Within r2SCAN+rVV10, Fr3RhCl6 (C2/m) is found to have a mean Bader charge (Fr) of 0.88 e, a mean Bader charge (Rh) of 1.04 e and a mean Bader charge (Cl) of -0.62 e.